Computed values

At the ωB97M-V//PBE0-D3(BJ) level, gaseous AuMe3(PEt3) shows a spin multiplicity 2S+1 of the electronic ground state of 1.
At the RPBE//r2SCAN+rVV10 level, initially bare bixbyite In2O3(111), after replacing 5.1 O per nm² by S (1.78 nm² cell) shows a vacuum level shift relative to the unmodified surface, referenced to the electrostatic potential deep in the slab of 0.78 eV.
At the DFT (LDA) level, charge-compensated La/Ti co-doped polar orthorhombic Hf0.5Zr0.5O2 (Pca2_1) with La on 6.25% and Ti on 3.12% of cation sites and vacancies on 1.56% of O sites (stress-free, one quasi-random Zr15Hf14La2TiO63 cell, single domain, axis 1 the long one and 3 along the polarization as counted from fluorite) (remark: not checked against measurements) shows a piezoelectric charge coefficient (d33) of -3.4 pm/V, a piezoelectric charge coefficient (d31) of -0.6 pm/V, a piezoelectric charge coefficient (d32) of -2.7 pm/V, a piezoelectric charge coefficient (d15) of -2.0 pm/V, a piezoelectric charge coefficient (d24) of 9.5 pm/V and a d33,f of a substrate-clamped film along the c axis of -4.64 pm/V.
At the LAK on r2SCAN geometries level, an In atom (bonded to 5 O; 2.92 Å from the defect) at an O vacancy (charge +2; the missing O was bonded to 1 In, 1 Ga and 1 Zn; nearest metals Zn at 2.4 Å, In at 2.9 Å, Ga at 3.2 Å, Ga at 3.3 Å and Ga at 3.4 Å) in amorphous indium gallium zinc oxide with an atomic ratio of In:Ga:Zn = 1:3:2 (remark: such values missed their lab check, which had only other elements; a learned potential made the glass) shows a ¹¹⁵In quadrupolar coupling constant C_Q of 441 MHz.
At the RPBE//rev-vdW-DF2 level, a (111) slab of Ni2Si (space group Pnma, #62) (outer planes as cut: Si/Ni/Ni/Ni at depths of 0.0/0.6/0.7/0.9 Å, axes: 5.0 × 3.7 × 7.0 Å) (remark: not checked against measurements) shows a vacuum work function of 4.7 eV. In experiments on Ni2Si (Pnma), the work function is 4.94 eV.
According to r2SCAN with HSE06 band edges, P at an interstitial site in trigonal YOF (remark: a lower state may be missing; the host's gap may be too narrow) has an ε(1+/1-) − Ev of 3.95 eV, an Ec − ε(1+/1-) of 2.69 eV, an ε(1-/3-) − Ev of 4.66 eV and an Ec − ε(1-/3-) of 1.98 eV.
According to ωB97M-V/C-PCM//B3LYP-D4, the reaction of HF with Si(OH)2(NH2)2 in water to give NH3 and SiF(OH)2(NH2) (undissociated molecules at 1 mol/L in pure water, no explicit solvent) (remark: checked against only a few measurements) has a Gibbs free energy of reaction at 25 °C of -88.7 kJ mol⁻¹.
According to DD-RSH-CAM, F on the N site in Si2CN4 (space group Aea2, #41) (on the 8b site with 1 C neighbours at a mean 1.21 Å) (remark: a further charge may be stable; the carriers may be the host's own; a charge may not be stable) has a highest thermodynamically stable charge state of 2 e.
According to r2SCAN-D4//ωB97X-D3(BJ), the gas-phase ion-pair formation e⁻ + Nb(OEt)3 → Nb(OEt)2⁺ + OEt⁻ + e⁻ (remark: not checked against measurements) has a thermochemical threshold at 0 K of 8.76 eV.
According to HSE06//r2SCAN+rVV10, the reaction HF(g) → F(surface) + 1/2 H2(g) on initially bare Si0.5Ge0.5(100), with buckled dimers (p(2×2)), after adsorbing 1.6 F per nm² (1.23 nm² cell) (remark: r2SCAN+rVV10 missed its lab check on metals; one random arrangement of the alloy) has a ΔEr averaged over coverage from 0 to this value of -1.60 eV.
At the r2SCAN+rVV10 level, a 1T-HfS2-monolayer-supported Co2 cluster (lowest flat-lying form) shows a d_min(Co-Co) in the cluster of 2.37 Å, a shortest adsorbate–S(surface) distance of 2.12 Å, a Q_Bader of the cluster of 0.66 e, a Hirshfeld net spin population N↑ − N↓ of the cluster of 2.2 Bohr magnetons and a cluster–substrate binding energy excluding the relaxation of the detached cluster (positive = bound) of 4.75 eV.
According to transition-state theory on r2SCAN+rVV10, the reaction Si-Si + H2O → Si-OH + H-Si of one molecule with one Si-Si bond in a-SiO_x with x = 1.5 (simulation cell: Si44O66) (at one 2.31 Å bond picked as typical, with the attacked Si bonded to 1 O and 3 Si, and the leaving Si to 3 O and 1 Si at angles of 105°, 111° and 116° to the bond) (remark: not checked against measurements; the glass is a bond-switching model; other bonds change too; no tunnelling or back reaction) has a log10(A/s⁻¹) at 25 °C (ZPE term included in A) of 14.0, a common logarithm of the rate constant in s⁻¹ at T = 400 °C, given a molecule neighboring the bond of -5.8, a common logarithm of the rate per bond in s⁻¹ at sorption equilibrium with 1 bar of gas at 400 °C of -8.2, a log10(A/s⁻¹) at 400 °C (ZPE term included in A) of 12.7, a common logarithm of the rate constant in s⁻¹ at T = 900 °C, given a molecule neighboring the bond of 1.7 and a common logarithm of the rate per bond in s⁻¹ at sorption equilibrium with 1 bar of gas at 900 °C of -2.4.
At the LAK on r2SCAN geometries level, an O atom (neighbours Ga at 2.01 Å (which has 4 O), In at 2.14 Å (6 O), In at 2.23 Å (5 O), In at 2.35 Å (6 O); 2.87 Å from the defect) at an O vacancy (charge +1; the missing O was bonded to 1 In, 1 Ga and 1 Zn; nearest metals Ga at 1.8 Å, In at 2.3 Å, Zn at 2.6 Å, Ga at 3.4 Å and Zn at 3.5 Å) in amorphous indium gallium zinc oxide with an atomic ratio of In:Ga:Zn = 2:1:1 (remark: not checked against measurements; a learned potential made the glass; it may ionize in a larger cell; this form is never the stable one in HSE06) shows a Fermi contact coupling A_iso of ¹⁷O of -60.9 MHz, a ¹⁷O hyperfine tensor eigenvalue closest to zero of -53.2 MHz, a principal ¹⁷O HFCC (middle in magnitude) of -53.4 MHz and a ¹⁷O HFC tensor principal value of greatest magnitude of -76.0 MHz.
At the DFT (r2SCAN) level, V_N near the Si2N2O/Si(001) interface (1.4 Å into the amorphous Si2N2O from interface 1, total charge +1, reaction: among the atoms of the N vacancy + H2, a step that breaks N-Si, Si-Si and H-H and forms Si-H and Si-H) (remark: one path at one site in one model; not checked against measurements) shows a reaction energy of -0.25 eV.
According to B2GP-PLYP-D3(BJ)//ωB97X-D3(BJ), the gas-phase dissociative electron attachment e⁻ + TiCl3(SMe) → TiCl3⁻ + SMe (remark: not checked against measurements) has a thermochemical threshold at 0 K of 0.95 eV.
According to DFT (r2SCAN), Cu (space group Fm-3m, #225) (in tension along [210], other stresses relaxed) has a volume change at 1% tensile strain of 0.2 %, a volume change at 2.5% tensile strain of 0.7 %, a volume change at 5% tensile strain of 1.3 %, a volume change at 6.2% tensile strain of 1.5 %, a volume change at 7.5% tensile strain of 1.7 % and a volume change at 8.8% tensile strain of 1.7 %.